According to r2SCAN+rVV10, Fd-3m Bi2Ru2O7(111) on Fm-3m GeTe(111) has a shortest film–substrate distance of 1.86 Å and an interfacial dipole shift of 0.31 eV.

At the r2SCAN level, crystalline PtV on an amorphous Al₂O₃ substrate (remark: a learned potential made the glass; this method failed its lab check) shows a Φm,eff of 4.717 eV.

According to a dielectric-dependent hybrid+SOC, the SrZrO₃/BiAl₀.₅Y₀.₅O₃ heterojunction, (001) orientation, at the in-plane lattice constant of BiAl₀.₅Y₀.₅O₃ (remark: this method failed a lab check: barrier for electrons) has an electron barrier from SrZrO₃ into BiAl₀.₅Y₀.₅O₃ of -1.309 eV.

At the r2SCAN level, largely disordered BeTa on an amorphous HfO₂ substrate, interfacial oxygen 4.5 nm⁻² (remark: a learned potential made the glass; this method failed its lab check) shows a Φm,eff of 3.731 eV.

According to r2SCAN, P substituting for Ge or Si at the Ti₅Si₃(0001)/Si₀.₅Ge₀.₅(111) interface (at a coverage of 1.88 × 10¹⁴ atoms cm⁻²) (remark: another sort of site lies lower; the contact is strongly strained; the reference site may not be converged; an idealized interface; this method failed its lab check) has an energy of segregation to the interface from within Si₀.₅Ge₀.₅ of -2.12 eV, an energy of segregation to the interface from within Ti₅Si₃ of -0.76 eV and a partition energy E_part (in Ti₅Si₃ − in Si₀.₅Ge₀.₅) of -1.36 eV.

At the r2SCAN+rVV10 level, InBr(010) (Cmcm)/GeO₂(100) (P4₂/mnm) shows an interfacial work of separation of 0.35 J m-2, a shortest film–substrate distance of 3.04 Å and an interfacial dipole shift of -1.38 eV.

According to r2SCAN+rVV10, HfSiO₄(110) (I4₁/amd)/GdNbO₄(010) (C2/c) has an interfacial work of separation of 1.11 J m-2, a shortest film–substrate distance of 2.06 Å and an interfacial dipole shift of 0.72 eV.

At the r2SCAN+rVV10 level, the TiN(001)/rutile-structured SiO₂(100) interface shows a separation between the metal and substrate slabs of 2.76 Å.

At the r2SCAN+rVV10 level, NdTe(100) (Fm3̄m)/AgAlTe₂(110) (I4̄2d) shows a shortest film–substrate distance of 2.79 Å and an interfacial dipole shift of -1.16 eV.

According to r2SCAN+rVV10, YSi₂(001) (I4₁/amd)/HfSiS(001) (P4/nmm) has an interfacial work of separation of 0.44 J m-2, a shortest film–substrate distance of 2.81 Å and a contact potential difference V_CPD of -0.31 eV.

At the r2SCAN level, Bi in place of Si at the interface of WSi2(110) on Si(001) (0.56×10¹⁴ per cm²) (remark: an idealized interface; this method failed its lab check) shows a Schottky barrier height change for electrons relative to the clean interface of -0.07 eV.

According to r2SCAN with HSE06 band edges, crystalline V3MoC4 on amorphous HfO2 with 2 O/nm² between them (remark: a learned potential made the glass; doubtful) has a p-type SBH of 2.795 eV.